Calculated properties

Compound & Case & Method & Remark & Result \\
\hline
amorphous SiO2 with 4.1 OH per nm² & reaction O-H* + Si2Cl6 → O-SiCl3* + SiHCl3, 1.45 nm² cell, gas at 10 Pa & transition-state theory on r2SCAN+rVV10 & this method missed its lab check on sticking probabilities; a lower path may exist; one patch of a glass that a learned potential made; the slab has a lower form; with estimated vibrations & log10 of the site-normalised net rate (s⁻¹) at 150 °C, parallel reactions not considered -13.5; log10 of the site-normalised net rate (s⁻¹) at 250 °C, parallel reactions not considered -11.3; log10 of the site-normalised net rate (s⁻¹) at 350 °C, parallel reactions not considered -9.7; log10 of the site-normalised net rate (s⁻¹) at 450 °C, parallel reactions not considered -8.6 \\
β-Si3N4(0001) with 6.0 OH and 6.0 NH per nm² & reaction OH* + EtOH → OEt* + H2O (EtOH = ethanol), 1.50 nm² cell, gas at 10 Pa & transition-state theory on optB88-vdW//r2SCAN+rVV10 & r2SCAN+rVV10 missed its lab check on sticking probabilities; the slab has a lower form & log10 of the site-normalised net rate (s⁻¹) at 150 °C, parallel reactions not considered -16.1; log10 of the site-normalised net rate (s⁻¹) at 250 °C, parallel reactions not considered -13.1; log10 of the site-normalised net rate (s⁻¹) at 350 °C, parallel reactions not considered -11.1; log10 of the site-normalised net rate (s⁻¹) at 450 °C, parallel reactions not considered -9.6 \\
amorphous HfO2 with 6.7 OH/nm² & reaction O-H* + HfCp(NMe2)3 → O-Hf(C5H5)(NMe2)2* + HNMe2 (HfCp(NMe2)3 = (cyclopentadienyl)tris(dimethylamido)hafnium) at a full inhibitor layer of ethanol (bound by EtOH + OH* → C2H5O* + H2O; 5.9 per nm²), surface cell area 1.19 nm², p = 10 Pa & transition-state theory on r2SCAN+rVV10 & not checked against measurements; a surface atom is drawn up, over an unknown barrier; an unconfirmed saddle; one patch of a glass that a learned potential made; with estimated vibrations & log10 of the site-normalised net rate (s⁻¹) at 150 °C, parallel reactions not considered -27.3; log10 of the site-normalised net rate (s⁻¹) at 250 °C, parallel reactions not considered -23.4; log10 of the site-normalised net rate (s⁻¹) at 350 °C, parallel reactions not considered -20.8 \\
amorphous Al2O3 with 7.2 OH/nm² & reaction Mo(CO)6 → Mo(CO)5* + CO at a full inhibitor layer of methanesulfonic acid (bound by MeSO3H + OH* → CH3SO3* + H2O; 3.6 per nm²), surface cell area 1.11 nm², p = 10 Pa & transition-state theory on r2SCAN+rVV10 & not checked against measurements; an unconfirmed saddle; one patch of a glass that a learned potential made; the slab has a lower form; with estimated vibrations & log10 of the site-normalised net rate (s⁻¹) at 150 °C, parallel reactions not considered -27.8; log10 of the site-normalised net rate (s⁻¹) at 250 °C, parallel reactions not considered -22.3; log10 of the site-normalised net rate (s⁻¹) at 350 °C, parallel reactions not considered -18.6 \\
bare Ru(0001) & reaction Ru(EtCp)2 → C14H17Ru* + H* (by C-H scission; Ru(EtCp)2 = bis(ethylcyclopentadienyl)ruthenium) at a full inhibitor layer of diethyl disulfide (bound by Et2S2 → 2 C2H5S*; 2.5 per nm²), less one molecule per cell,, 1.57 nm² cell, gas at 10 Pa & transition-state theory on r2SCAN+rVV10 & not checked against measurements; assumes that the H is carried off; with estimated vibrations & log10 of the site-normalised net rate (s⁻¹) at 150 °C, parallel reactions not considered 4.2; log10 of the site-normalised net rate (s⁻¹) at 250 °C, parallel reactions not considered 4.1; log10 of the site-normalised net rate (s⁻¹) at 350 °C, parallel reactions not considered 4.1 \\
bare W(110) surface & reaction [C2H3O2]* + MoO2Cl2 → Cl* + [C2H3O2]MoO2Cl* at a full inhibitor layer of acetic acid (bound by AcOH → C2H3O2* + ½ H2; 7.4 per nm²), less one molecule per cell,, surface cell area 1.48 nm², p = 10 Pa & transition-state theory on r2SCAN+rVV10 & not checked against measurements; from a constrained structure, not a true saddle; the product can fall back, so it assumes a further step that takes 1 s; with estimated vibrations & log10 of the site-normalised net rate (s⁻¹) at 250 °C, parallel reactions not considered -12.2; log10 of the site-normalised net rate (s⁻¹) at 400 °C, parallel reactions not considered -12.2; log10 of the site-normalised net rate (s⁻¹) at 550 °C, parallel reactions not considered -12.5 \\
bare (100) face of TiN & reaction Ru(chd)(CO)3 → C9H7O3Ru* + H* (by C-H scission, on the surface's metal atoms; Ru(chd)(CO)3 = tricarbonyl(1,3-cyclohexadiene)ruthenium) at a full inhibitor layer of butanethiol (bound by BuSH → C4H9S* + ½ H2; 5.6 per nm²), surface cell area 1.78 nm², p = 10 Pa & transition-state theory on r2SCAN+rVV10 & not checked against measurements; from a constrained structure, not a true saddle; its electronic state is in doubt; the final products' energy is unknown; the inhibitors move aside, over an unknown barrier; the reference layer relaxed to a lower form; with estimated vibrations & log10 of the site-normalised net rate (s⁻¹) at 150 °C, parallel reactions not considered -61.3; log10 of the site-normalised net rate (s⁻¹) at 250 °C, parallel reactions not considered -50.0; log10 of the site-normalised net rate (s⁻¹) at 350 °C, parallel reactions not considered -42.2 \\
amorphous Ta2O5 with 4.7 OH per nm² & reaction MoOF4 → MoOF3* + F*, 1.27 nm² cell, gas at 10 Pa & transition-state theory on HSE06-D3(BJ)//r2SCAN+rVV10 & r2SCAN+rVV10 missed its lab check on sticking probabilities; includes a surface proton's move; one patch of a glass that a learned potential made; the product can fall back, so it assumes a further step that takes 1 s; the slab has a lower form; with estimated vibrations & log10 of the site-normalised net rate (s⁻¹) at 150 °C, parallel reactions not considered -7.5; log10 of the site-normalised net rate (s⁻¹) at 250 °C, parallel reactions not considered -6.0; log10 of the site-normalised net rate (s⁻¹) at 350 °C, parallel reactions not considered -5.2; log10 of the site-normalised net rate (s⁻¹) at 450 °C, parallel reactions not considered -6.1 \\